Calculated properties

α-cristobalite SiO2(101) with 4.9 F per nm², surface O atom (bonded to 2 Si; 1.4 Å below the surface's top heavy atom; one of 4 alike)
functional: r²SCAN ΔSCF on r²SCAN+rVV10 geometries
remark: its lab check passed, but had no case like this
O 1s XPS binding energy on the vacuum scale with single-line experimental calibration: 539.25 eV
O 1s binding energy shift relative to the substrate peak: 0.27 eV
initial-state contribution to the O 1s core-level shift relative to the substrate peak: -0.08 eV
screening component of the substrate-referenced oxygen 1s binding-energy shift: 0.35 eV